First-principles data

We ran DFT-r2SCAN on a (11-20) slab of BaInGe (space group P3m1) (6.8 Å thick film) and found that its average nearest-neighbor distance ⟨dNN⟩ is 2.932 angstrom, its separation of the film's two opposite outermost atomic planes is 4.846 angstrom and its minimum interatomic distance is 2.619 angstrom. We ran DFT-r2SCAN on a (11-20) slab of Ti3NiS6 (space group R-3) (8.6 Å thick film) and found that its average nearest-neighbor distance ⟨dNN⟩ is 2.322 angstrom, its separation of the film's two opposite outermost atomic planes is 8.436 angstrom and its minimum interatomic distance is 2.279 angstrom.